{"formula": "AuScSnS3", "sg": "Cmcm", "xc": "DFT (r2SCAN)", "effective electron mass in the b direction [mₑ]": 0.31, "electron m* (∥ a) [mₑ]": 0.42, "electron effective mass along the c axis [mₑ]": 0.59}
{"formula": "AgTl2KF8", "sg": "Pmmm, #47", "xc": "DFT (r2SCAN)", "electron m* (∥ a) [mₑ]": 0.44, "electron effective mass along the c axis [mₑ]": 0.44, "effective electron mass in the b direction [mₑ]": 0.75}
{"formula": "PbBiO5P", "sg": "P-1, #2", "xc": "DFT (r2SCAN)", "me* at 14° from [10−1] [mₑ]": 0.49, "me* at 4° from [101] [mₑ]": 0.59, "me* at 13° from the (010) plane normal [mₑ]": 2.5}
{"formula": "Li7SbO6", "sg": "P1, #1", "xc": "DFT (r2SCAN)", "me* at 4° from [10−1] [mₑ]": 0.63, "me* at 24° from the (010) plane normal [mₑ]": 0.71, "me* at 4° from [111] [mₑ]": 0.74}
{"formula": "NaGe3P3", "sg": "Pmc21", "xc": "DFT (r2SCAN)", "electron effective mass along the c axis [mₑ]": 0.34, "electron m* (∥ a) [mₑ]": 0.43, "effective electron mass in the b direction [mₑ]": 0.50}
{"formula": "CuAgPO4", "sg": "Pbca, #61", "xc": "DFT (r2SCAN)", "effective electron mass in the b direction [mₑ]": 18}
{"formula": "Ta2O3(TeO3)2", "sg": "P21/c", "xc": "DFT (r2SCAN)", "effective electron mass in the b direction [mₑ]": 1.8, "electron effective mass at 2° from the a axis [mₑ]": 1.9, "electron effective mass in a direction tilted 2 degrees from the perpendicular to the ab plane [mₑ]": 10}
{"formula": "VCl2F", "sg": "C2/m, #12", "xc": "r2SCAN+U+rVV10", "effective electron mass in the b direction [mₑ]": 5.5, "electron effective mass me* at 14° from c [mₑ]": 7.0, "conduction-band effective mass 14° off the bc-plane normal [mₑ]": 48}